{"formula": "Zn3SeS2", "sg": "No. 44", "case": "temperature: 300", "xc": "r2SCAN", "lattice thermal conductivity along [001] at 300 K obtained by solving the BTE with r2SCAN force constants [W/m-K]": 20.50}